First-principles data

Crystal, Case, Method, Remark, Result
180-degree domain wall lying in (010) in ferroelectric Pca21 HfO2, "with the tetragonal pattern kept and the polar layers shifted by half a cell, strained across the polar axis by -1.5% along a and 0% along b", LDA on r2SCAN+rVV10 geometries, not checked against measurements, domain wall formation energy per unit area 387.2 mJ/m²; barrier to translate the whole wall by one step with each O remaining in its original cation tetrahedron 114.8 mJ/m²
180° wall between polar domains on the (21-30) plane of wurtzite Zn0.667Mg0.333O, "an IDB* with a kink every 2½ cells, whose step moves those kinks, one random arrangement of 216 sites", r2SCAN on r2SCAN+rVV10 geometries, not checked against measurements, domain wall formation energy per unit area 173 mJ/m²
180-degree domain wall lying in (010) in ferroelectric Pca21 Zr0.75Hf0.25O2, "with the tetragonal pattern kept and the polar layers in register, cations ordered with one Hf in each 12-atom cell", HSE06 on r2SCAN+rVV10 geometries, not checked against measurements, domain wall formation energy per unit area 303.8 mJ/m²; barrier to translate the whole wall by one step with each O remaining in its original cation tetrahedron 26.5 mJ/m²
180-degree domain wall lying in (010) in ferroelectric Pca21 ZrO2, "with the tetragonal pattern reversed and the polar layers shifted by half a cell, at -1% biaxial strain across the polar axis", HSE06 on r2SCAN+rVV10 geometries, not checked against measurements; the cell's two walls differ, domain wall formation energy per unit area 274.7 mJ/m²; barrier to translate the whole wall by one step with each O remaining in its original cation tetrahedron 347.7 mJ/m²
the 180° domain wall on (10-10) in wurtzite Al0.796Sc0.204N, "the zigzag inversion boundary IDB*, one random arrangement of 216 sites", HSE06 on r2SCAN+rVV10 geometries, not checked against measurements, domain wall formation energy per unit area 181 mJ/m²
180° wall between polar domains on the (10-10) plane of wurtzite CuBr, "the zigzag inversion boundary IDB*, at -3% biaxial strain across the polar axis", r2SCAN+rVV10, not checked against measurements; a lower form on the path isn't counted, domain wall formation energy per unit area -70.3 mJ/m²
180° wall between polar domains on the (21-30) plane of wurtzite ZnO, "an IDB* with a kink every 2½ cells, whose step moves those kinks, at +4% biaxial strain across the polar axis", r2SCAN+rVV10, not checked against measurements, domain wall formation energy per unit area 146.4 mJ/m²; Peierls barrier of the domain wall per unit area 42.5 mJ/m²; electric field at which the barrier to whole-wall motion vanishes at 0 K 8.9 MV/cm; ΔP between the adjacent domains 133.6 μC cm⁻²
180° wall between polar domains on the (10-10) plane of wurtzite Ga0.750Sc0.250N, "the zigzag inversion boundary IDB*, one random arrangement of 216 sites", r2SCAN on r2SCAN+rVV10 geometries, not checked against measurements, domain wall formation energy per unit area 215 mJ/m²
180° wall between polar domains on the (10-10) plane of wurtzite MgS, the zigzag inversion boundary IDB*, HSE06 on r2SCAN+rVV10 geometries, not checked against measurements, domain wall formation energy per unit area 76 mJ/m²; Peierls barrier of the domain wall per unit area 185.5 mJ/m²
180° wall between polar domains on the (10-10) plane of wurtzite Ga0.667In0.333N, "the zigzag inversion boundary IDB*, one random arrangement of 216 sites", PBEsol on r2SCAN+rVV10 geometries, not checked against measurements, "domain wall formation energy per unit area 265 mJ/m²; mean domain-wall motion barrier (rigid planar wall, one step) 518 mJ/m²"
180° wall between polar domains on the (11-20) plane of wurtzite Al0.958Sc0.042N, "the armchair inversion boundary, one random arrangement of 240 sites", HSE06 on r2SCAN+rVV10 geometries, not checked against measurements, "domain wall formation energy per unit area 273 mJ/m²; mean domain-wall motion barrier (rigid planar wall, one step) 290 mJ/m²"
the 180° domain wall on (10-10) in wurtzite Al0.417In0.583N, "the zigzag inversion boundary IDB*, one random arrangement of 216 sites", HSE06 on r2SCAN+rVV10 geometries, not checked against measurements, domain wall formation energy per unit area 239 mJ/m²
180-degree domain wall lying in (100) in ferroelectric Pca21 Hf0.5Zr0.5O2, "with the tetragonal pattern reversed and the polar layers in register, cations ordered in planes that alternate along c, at +1% biaxial strain across the polar axis", LDA on r2SCAN+rVV10 geometries, not checked against measurements, domain wall formation energy per unit area 270.8 mJ/m²; barrier for the whole wall to move one step with oxygen crossing the cation plane 39.2 mJ/m²
180° wall between polar domains on the (10-10) plane of wurtzite BeO, "the zigzag inversion boundary IDB*, at -4% biaxial strain across the polar axis", r2SCAN+rVV10, not checked against measurements, domain wall formation energy per unit area 270.9 mJ/m²; Peierls barrier of the domain wall per unit area 677.4 mJ/m²; electric field at which the barrier to whole-wall motion vanishes at 0 K 41 MV/cm; ΔP between the adjacent domains 275.4 μC cm⁻²
180° wall between polar domains on the (10-10) plane of wurtzite Al0.917In0.083N, "the zigzag inversion boundary IDB*, one random arrangement of 216 sites", PBEsol on r2SCAN+rVV10 geometries, not checked against measurements, "domain wall formation energy per unit area 240 mJ/m²; mean domain-wall motion barrier (rigid planar wall, one step) 536 mJ/m²"
180° wall between polar domains on the (11-20) plane of wurtzite Al0.667Mg0.167Ti0.167N, "the armchair inversion boundary, one random arrangement of 240 sites", r2SCAN+rVV10, not checked against measurements, "domain wall formation energy per unit area 254 mJ/m²; mean domain-wall motion barrier (rigid planar wall, one step) 161 mJ/m²"
180-degree domain wall lying in (010) in ferroelectric Pca21 Zr0.806Ti0.194O2, "with the tetragonal pattern kept and the polar layers in register, one random arrangement of 216 sites", LDA on r2SCAN+rVV10 geometries, not checked against measurements; the walls aren't all flat, domain wall formation energy per unit area 124 mJ/m²
the 180° domain wall on (10-10) in wurtzite Al0.667Lu0.333N, "the zigzag inversion boundary IDB*, one random arrangement of 216 sites", HSE06 on r2SCAN+rVV10 geometries, not checked against measurements, "domain wall formation energy per unit area 151 mJ/m²; mean domain-wall motion barrier (rigid planar wall, one step) 375 mJ/m²"
180° wall between polar domains on the (10-10) plane of wurtzite Al0.083Ga0.917N, "the zigzag inversion boundary IDB*, one random arrangement of 216 sites", LDA on r2SCAN+rVV10 geometries, not checked against measurements, "domain wall formation energy per unit area 335 mJ/m²; mean domain-wall motion barrier (rigid planar wall, one step) 567 mJ/m²"
the 180° domain wall on (10-10) in wurtzite InN, "the zigzag inversion boundary IDB*, at -4% biaxial strain across the polar axis", HSE06 on r2SCAN+rVV10 geometries, not checked against measurements, domain wall formation energy per unit area 243.9 mJ/m²; Peierls barrier of the domain wall per unit area 573.8 mJ/m²
180-degree domain wall lying in (010) in ferroelectric Pca21 Hf0.625Zr0.375O2, "with the tetragonal pattern reversed and the polar layers in register, which is locally Pbca, one random arrangement of 168 sites", HSE06 on r2SCAN+rVV10 geometries, not checked against measurements, "domain wall formation energy per unit area -7 mJ/m²; mean barrier for the wall to move one step, held flat (with oxygen crossing the cation plane) 276 mJ/m²"
R3c LiNbO3 with a 180° domain wall on (10-10), "the X wall, at -3% biaxial strain across the polar axis", HSE06 on r2SCAN+rVV10 geometries, not checked against measurements; the cell's two walls differ, domain wall formation energy per unit area 213.7 mJ/m²; Peierls barrier of the domain wall per unit area 27.8 mJ/m²
180° wall between polar domains on the (31-40) plane of wurtzite BN, "an IDB* with a kink every 3½ cells, whose step moves those kinks, at +2% biaxial strain across the polar axis", r²SCAN, not checked against measurements, domain wall formation energy per unit area 818.2 mJ/m²; Peierls barrier of the domain wall per unit area 450.9 mJ/m²; ΔP between the adjacent domains 413.5 μC cm⁻²
the 180° domain wall on (21-30) in wurtzite Al0.833Sc0.167N, "an IDB* with a kink every 2½ cells, whose step moves those kinks, one random arrangement of 216 sites", r2SCAN on r2SCAN+rVV10 geometries, not checked against measurements, domain wall formation energy per unit area 230 mJ/m²
the 180° domain wall on (11-20) in wurtzite Al0.917Y0.083N, "the armchair inversion boundary, one random arrangement of 240 sites", LDA on r2SCAN+rVV10 geometries, not checked against measurements, "domain wall formation energy per unit area 252 mJ/m²; mean domain-wall motion barrier (rigid planar wall, one step) 262 mJ/m²"
180° wall between polar domains on the (10-10) plane of wurtzite Al0.833Mg0.083Zr0.083N, "the zigzag inversion boundary IDB*, one random arrangement of 216 sites", LDA on r2SCAN+rVV10 geometries, not checked against measurements, domain wall formation energy per unit area 211 mJ/m²
180° wall between polar domains on the (21-30) plane of wurtzite SiC, "an IDB* with a kink every 2½ cells, whose step moves those kinks, at +2% biaxial strain across the polar axis", r2SCAN+rVV10, not checked against measurements, domain wall formation energy per unit area 488.4 mJ/m²; Peierls barrier of the domain wall per unit area 354.3 mJ/m²; electric field at which the barrier to whole-wall motion vanishes at 0 K 34 MV/cm; ΔP between the adjacent domains 367.2 μC cm⁻²
the 180° domain wall on (10-10) in wurtzite Al0.954Sc0.046N, "the zigzag inversion boundary IDB*, one random arrangement of 216 sites", PBEsol on r2SCAN+rVV10 geometries, not checked against measurements, "domain wall formation energy per unit area 227 mJ/m²; mean domain-wall motion barrier (rigid planar wall, one step) 480 mJ/m²"
180° wall between polar domains on the (11-20) plane of wurtzite ZnSe, the armchair inversion boundary, r²SCAN, not checked against measurements, domain wall formation energy per unit area 159.3 mJ/m²; Peierls barrier of the domain wall per unit area 123.8 mJ/m²; ΔP between the adjacent domains 115.3 μC cm⁻²
180° wall between polar domains on the (21-30) plane of wurtzite MgSe, "an IDB* with a kink every 2½ cells, whose step moves those kinks, at +3% biaxial strain across the polar axis", LDA on r2SCAN+rVV10 geometries, not checked against measurements, domain wall formation energy per unit area 67.2 mJ/m²; Peierls barrier of the domain wall per unit area 39.2 mJ/m²
180° wall between polar domains on the (11-20) plane of wurtzite GaN, "the armchair inversion boundary, at +4% biaxial strain across the polar axis", r2SCAN+rVV10, not checked against measurements, domain wall formation energy per unit area 308.4 mJ/m²; Peierls barrier of the domain wall per unit area 240.5 mJ/m²; electric field at which the barrier to whole-wall motion vanishes at 0 K 22 MV/cm; ΔP between the adjacent domains 240.5 μC cm⁻²
180° wall between polar domains on the (10-10) plane of wurtzite Al0.870La0.130N, "the zigzag inversion boundary IDB*, one random arrangement of 216 sites", r2SCAN+rVV10, not checked against measurements; the walls aren't all flat, "domain wall formation energy per unit area 198 mJ/m²; mean domain-wall motion barrier (rigid planar wall, one step) 564 mJ/m²"